- InGaZnO₄ in the amorphous phase, Zn atom (neighbours O at 1.97, 1.98, 2.11, 2.12 and 2.20 Å; nearest metal Zn at 2.83 Å), no defects, quench #7: HSE06 ΔSCF on r2SCAN geometries (remark: not checked against measurements; a learned potential made the glass) core-level Zn 2p binding-energy shift (relative to its element's mean in the defect-free film) -0.26 eV